First-principles data

cryolite-type sodium hexafluorogallate, (010)-oriented surface, F-terminated, with F beneath by r²SCAN => γ_surf 0.6 J m-2
AlCdSbTe (#160), Sb-site vacancy, growth conditions most conducive to defect formation by r2SCAN+rVV10 with HSE06 band edges (remark: further charges may be stable) => formation energy for E_F in the middle of the band gap 2.58 eV
Mg₃Yb₄H₁₄ (#189), (202̄1)-oriented surface, terminated by 4 H (out of 5 H), with H beneath, from the bulk band edges by r²SCAN => CBM depth below vacuum 2.5 eV
Zn₂Si₂SbAs₃ (#5), O atom occupying an As lattice site, Wyckoff site 4c, atomic coordinates 0.25, 0.27, 0.74 by r2SCAN with HSE06 band edges => (1+/1-) defect level above the top of the valence band 0.81 eV, (1+/1-) defect level below the bottom of the conduction band 0.57 eV
orthorhombic dimolybdenum carbide, dilute limit of Bi doping by r²SCAN (remark: it replaces Mo; with a chemical potential of -0.08 eV for the replaced atom) => heat of solution ΔH_sol from the pure element 5.33 eV
ZnMgSe₂ (#115), Se-site vacancy, growth conditions most conducive to defect formation by r2SCAN+rVV10 with HSE06 band edges => E_form at the VBM (q = +2) -0.62 eV, E_form at the VBM (q = +1) 1.06 eV, E_form at the VBM (q = 0) 2.49 eV, E_form at the VBM (q = -1) 5.20 eV, E_form at the VBM (q = -2) 8.17 eV
Al2Te5 (C2/m), Sb on Te's site, site 2a at 0 0 0 by DD-RSH-CAM => (1+/0) defect level above the top of the valence band 0.62 eV, (1+/0) defect level below the bottom of the conduction band 0.85 eV, (0/1-) defect level above the top of the valence band 0.80 eV, (0/1-) defect level below the bottom of the conduction band 0.67 eV
Li₂ZrF₆ (lithium hexafluorozirconate) (#162), (101̄1)-oriented surface, F-terminated, with F beneath, from the bulk band edges by r²SCAN => CBM depth below vacuum 3.1 eV
RuMo₂Ti₂ (#139), (110)-oriented surface, RuMo2Ti2-terminated, with RuMo2Ti2 beneath by r²SCAN => electron work function 4.5 eV
InPd₆Mn (#123), (112)-oriented surface, InPd6Mn-terminated, with InPd6Mn beneath by r²SCAN => outward shift δz of outer Pd atoms with respect to mid-slab -0.03 Å, outward shift δz of outer Mn atoms with respect to mid-slab -0.12 Å, outward shift δz of outer In atoms with respect to mid-slab 0.08 Å
zinc-blende beryllium telluride, N atom occupying a Te lattice site, growth conditions most conducive to defect formation by r2SCAN with HSE06 band edges => formation energy for E_F in the middle of the band gap 2.00 eV
1T-germanium diiodide, (0001)-oriented surface, I-terminated, with Ge beneath by r2SCAN+rVV10 => γ_surf 0.1 J m-2
AuGeAs (#5), Sn atom occupying an As lattice site by HSE => (0/1-) defect level above the top of the valence band 0.00 eV, (0/1-) defect level below the bottom of the conduction band 0.45 eV
Al₂GeS (#122), (101)-oriented surface, terminated by a half-occupied layer of Al, with S, Al and Ge beneath by r²SCAN => occupied surface-state energy relative to the VBM 0.58 eV, lowest empty surface level below the bottom of the conduction band 0.42 eV, isotropic surface stress f (tensile positive) 1.8 N/m
V₂O₅ (vanadium pentoxide) (#62), neutral O-site vacancy, 4c site (0.29, 0.25, 0.88), under O-rich conditions by r2SCAN+rVV10 => unrelaxed defect formation energy 3.79 eV, change in net magnetic moment 2 μ_B
sinnerite (Cu₆As₄S₉) by r2SCAN with HSE06 band edges => p-type doping limit above the VBM -0.60 eV, depth of the n-type pinning level below E_C 0.57 eV
Sb₂S₁.₁₂₅Se₁.₈₇₅ (#62), statistically disordered mixed crystal by HSE => energy gap to the conduction band edge at the zone-boundary point k = (0.5, 0, 0) 1.79 eV, separation between the VBM and the conduction-band edge close to wave vector (0.04, 0.28, 0.01) 1.88 eV
WCuBa₂O₆ (#139), (001)-oriented surface, terminated by a half-occupied layer of Ba, with O beneath, from the bulk band edges by HSE => CBM depth below vacuum 0.5 eV
Ca6SnO8 (Fm-3m), Ca vacancy, in the growth that favours it most by r2SCAN with HSE06 band edges (remark: further charges may be stable) => formation energy for E_F in the middle of the band gap 1.86 eV
CdAsP (#24), (011)-oriented surface, terminated by a half-occupied layer of Cd, with As beneath by r²SCAN => γ_surf 0.7 J m-2
InSiSe₃ (#12), Cl atom occupying a Se lattice site, Wyckoff 4i, x = 0.31, y = 0, z = 0.39, growth conditions giving the defect its lowest formation energy by r2SCAN+rVV10 with HSE06 band edges => formation energy for E_F in the middle of the band gap 0.55 eV
Ge₄Se₃S (#2), (001)-oriented surface, Ge-terminated, with Ge and 2 Se beneath, from the bulk band edges by HSE => CBM depth below vacuum 3.6 eV
BeCdSi2As4 (I-4), (110) surface, ending in As over BeSi, from the bulk band edges by r²SCAN => valence band maximum below the vacuum level 5.4 eV
Ag₂SrSiSe₂S₂ (#5), (101̄)-oriented surface, Se-terminated, with S beneath, from the bulk band edges by HSE => CBM depth below vacuum 3.9 eV